Computed values

With MACE-MPA-0 (machine-learned potential), we obtain for the (100) surface plane of AlPtCa in P4/nmm, #129 (slab thickness = 4.2 Å) a surface energy of 0.84 J/m².

With HISS, we obtain for a (100) film of Mn3Ga2Al2 (about 8 Å thick (on the ordered crystal's own axes), with Tl for the outermost Al) (remark: doubtful) a work function of 4.34 eV.

Calculations on Sc substituting for Ti in MgTiCu4In2 in P4/mmm (1 in 4) with r2SCAN+SOC yield a density of states within about 0.4 eV of the Fermi level of 0.329 states/eV per atom.

With r²SCAN, we obtain for ZnCrTi<sub>2</sub> in P4/mmm, #123 a volume of 14.6 Å³ per atom.

With GGA-PBEsol, we obtain for a neutral vacant In site (site 1 of 4) in In<sub>7</sub>As<sub>2</sub>Sb<sub>5</sub> in C2/m, #12 (42-atom simulation cell, with respect to the elemental phases) (remark: doubtful) a formation energy of 0.76 eV.

With HSE06+D3(BJ), we obtain for a substitutional Ge impurity at the Ga site (site 2 of 2) in ordered In<sub>0.5</sub>Ga<sub>0.5</sub>Se in Pmm2, #25 (1 of 8 replaced) a calculated widest gap near the Fermi level of 0.521 eV and a calculated gap between filled and empty levels of 0.000 eV.

Calculations on a neutral vacant In site (site 2 of 4) in In<sub>5</sub>CuSe<sub>8</sub> in C2, #5 (28-atom simulation cell, with respect to the elemental phases) with r²SCAN (remark: doubtful: it includes the strain energy of another functional's geometry) yield a formation energy of 3.48 eV.

Calculations on Ag<sub>4</sub>NiSc<sub>5</sub> in P4/mmm, #123 with GGA-PBEsol (remark: without LO-TO splitting) yield a highest zone-center phonon frequency of 251 cm⁻¹.

Calculations on the (010) surface plane of Ga<sub>4</sub>InAs<sub>4</sub>Sb in Imm2, #44 (slab thickness = 8.3 Å) with mTASK yield an electron affinity of 3.30 eV.

Calculations on a substitutional Cu impurity at the Co site (8-fold site) in Co<sub>5</sub>Si<sub>3</sub> in P6<sub>3</sub>/mcm, #193 (1 of 20 replaced) with r2SCAN+rVV10 (remark: doubtful: it includes the strain energy of another functional's geometry) yield a substitution energy of 0.65 eV.

Calculations on a neutral Ba vacancy (next to 10 Au and 2 Cu) in Ba2Au3Cu in Fmmm (36-atom cell) with HSE yield a density of states within about 0.4 eV of the Fermi level of 0.271 states/eV per atom.

With r²SCAN, we obtain for the (110) surface of Zr2AuB2 in Cmmm (6.1 Å film) a density of states within about 0.2 eV of the Fermi level of 0.599 states/eV per atom.